DFT results

compound & symmetry & case & method & remark & result \\
\hline
Be-doped anatase TiO$_{2}$ with 1 Be substituting for Ti and 1 oxygen vacancy per 8 formula units & - & lowest-energy configuration found, zero stress, space group P1, axes of the ideal anatase cell with a ≤ b & DFT (LDA) & not checked against measurements & lattice constant a 3.676 Å; lattice constant b 3.761 Å; unit cell parameter c 9.485 Å; volume per f.u. 32.75 Å³; maximum deviation from 90° of the angles between lattice vectors 2.6 ° \\
amorphous TiO2 with 4.1 OH per nm² & - & tetrakis(dimethylamido)hafnium adsorbed on a full inhibitor layer of acetic acid (bound by AcOH + OH* → C2H3O2* + H2O; 4.1 per nm²), less one molecule per cell,, 1.46 nm² cell & transition-state theory on r2SCAN+rVV10 & not checked against measurements; one patch of a glass that a learned potential made; with estimated vibrations & log10 of the rate constant for non-dissociative desorption in s⁻¹ at 150 °C 11.6 \\
hydrogen-terminated Si(001)-2×1 surface with an in-plane strain of −1.5% & - & neutral Sb atom on Si's site, 2.29 nm² surface cell & r2SCAN+rVV10 & a state is metallic, and so sensitive to the k-mesh & mean length of the Sb atom's bonds to the host (in the ninth atomic layer) 2.54 Å \\
Ru(0001) under 1.5% of biaxial compression & - & - & r2SCAN+rVV10 & - & electron work function 5.23 eV \\
rock-salt YS & Fm-3m & r2SCAN structure & HSE06 + Boltzmann transport with a constant mean free path & the same calculation in r2SCAN missed its lab check & normal Hall coefficient at 295 K (low field, negative for n-type conduction) -2.08 ×10⁻¹⁰ m³/C \\
(2×1)-reconstructed Ge(100) surface with each dimer atom capped by a single H & - & band of the rock of CH3 bonded to N (mixed with the antisymmetric N-C stretch of CH3 bonded to N; the 3rd highest in wavenumber of 3 such; one mode per cell) at the reacting site after the step Ge-H* + SiMe3(NMe2) → Ge-NMe2* + SiHMe3, 1.3 nm² supercell & DFT (PBEsol) & not checked against measurements; the product may have lower forms & I$_{IR}$ per cell (E ⊥ surface) 0.2 km/mol \\
bare TiN(100) & - & reaction Ru(EtCp)(dmpd) → Ru(EtCp)* + dmpd* (Ru(EtCp)(dmpd) = (2,4-dimethylpentadienyl)(ethylcyclopentadienyl)ruthenium) at a full inhibitor layer of bis(dimethylamino)dimethylsilane (bound by SiMe2(NMe2)2 → SiC4H12N* + C2H6N*; 1.1 per nm²), less one molecule per cell,, 1.78 nm² cell & optB88-vdW//r2SCAN+rVV10 & not checked against measurements; from a constrained structure, not a true saddle; its electronic state is in doubt & activation energy from the adsorbed state 2.43 eV \\
α-cristobalite SiO2(101) with 4.9 single silanols per nm² & - & N atom (in a molecule with no bond to the surface; bonded to H and 2 Si; accepting an H bond from O) of intact adsorbed SiMe3(NHSiMe3), coverage 0.61 per nm² & r2SCAN on r2SCAN+rVV10 geometries & - & Bader effective charge of nitrogen in the ground state -1.93 e; QTAIM charge of N in the presence of the core hole, including the hole's charge -1.54 e; ΔN$_{Bader}$ of the adsorbate (core-hole state minus ground state, overestimates charge transfer) 0.09 \\
a-In-Zn-O (cation ratio In:Zn = 1:1) & - & O atom (neighbours Zn at 1.98 Å (which has 4 O), In at 2.10 Å (6 O), In at 2.13 Å (6 O), In at 2.51 Å (6 O); H at 2.16 Å; 2.16 Å from the defect) at interstitial H (charge 0; as H on metal; nearest metals Zn at 1.7 Å, In at 2.2 Å, Zn at 2.3 Å, In at 2.6 Å and Zn at 2.9 Å) & DFT (r2SCAN) & a learned potential made the glass; the structure isn't a minimum in HSE06; this form is never the stable one in HSE06 & atomic s spin population ρ$_{s}$ in the PAW sphere 0.004 electrons; p spin population ρ$_{p}$ inside the atom's PAW sphere 0.125 electrons \\
an isolated pair of neutral As and Sr atoms & - & lowest electronic state found, head-on collision, by centre-of-mass energy & scalar-relativistic r2SCAN & not checked against measurements & classical turning point at 1 eV 2.068 Å; classical turning point at 3 eV 1.930 Å; classical turning point at 10 eV 1.689 Å; classical turning point at 30 eV 1.416 Å; classical turning point at 100 eV 1.116 Å; classical turning point at 300 eV 0.849 Å \\
homogeneous gas-phase protolytic reaction between MoO$_{2}$F$_{2}$ and HI producing MoO$_{2}$FI and HF & - & - & PBE0-D3(BJ)//ωB97X-D3(BJ) & the same calculation in ωB97M-V missed its lab check on activation energies & enthalpy of the singlet transition state relative to the separated reactants at 298 K 40.7 kJ/mol \\
the gas-phase reaction ZnMe(NHtBu) → ZnMe + NHtBu & - & - & a collision-limit estimate on ωB97M-V//PBE0-D3(BJ) & not checked against measurements & log10 of an upper bound on the high-pressure rate constant in s⁻¹ at 200 °C -17.9; log10 of an upper bound on the high-pressure rate constant in s⁻¹ at 300 °C -11.5; log10 of an upper bound on the high-pressure rate constant in s⁻¹ at 400 °C -7.0 \\
centrosymmetric orthorhombic HfO$_{2}$ (Pbcn) & - & σ$_{ij}$ = 0 for all components & r2SCAN+rVV10 & - & cell volume divided by the number of cation sites 36.43 Å³ \\
gas-phase dissociative electron attachment e⁻ + BMe2Et → BMe2 + C2H5⁻ & - & - & PBE0-D3(BJ)//ωB97X-D3(BJ) & not checked against measurements & minimum energy thermochemically required for the reaction at 0 K 4.48 eV \\
amorphous multicomponent oxide with In, Ga and Zn cations in a mole ratio of 2:1:2 & - & O atom (of those within 4 Å) whose 1s level changes most at an O vacancy (charge +2) & r2SCAN with half a core hole & such values missed their lab check; a learned potential made the glass; some sites include a lasting rearrangement of the glass & O K-edge XAS center-of-mass shift vs. the same atom with no defect (avg. of 16 sites) -0.10 eV; shift in the centre of gravity of the O K-edge absorption with respect to the same atom in the absence of the defect, minimum across 16 sites -0.76 eV; defect-induced shift of the O K-edge XAS centroid for the same atom (highest of 16 sites) 0.23 eV; variability (1 SD) of the shift in the intensity-weighted mean energy of the O K-edge absorption across 16 sites 0.27 eV \\
non-crystalline InGaZnO$_{4}$ formed by cooling at 3 kelvin per picosecond & - & O atom (neighbours Ga at 1.90 Å (which has 4 O), Zn at 1.99 Å (4 O), Zn at 2.19 Å (5 O), In at 2.25 Å (6 O)), defect-free, melt-quenched sample 2, broadened by 1 eV, energy scale aligned to the experimental peak of ZnO & r2SCAN with a full core hole & such values missed their lab check; a learned potential made the glass & X-ray absorption onset E$_{onset}$ at the O K edge (0.25 Mb criterion) 532.32 eV; spectral centroid E$_{c}$ of the oxygen K-edge absorption in the range 528 to 548 eV 538.15 eV; 1st peak energy in O K-XANES (of 2 peaks) 534.0 eV; O K-edge photoabsorption peak location (no. 2 of 2) 536.7 eV \\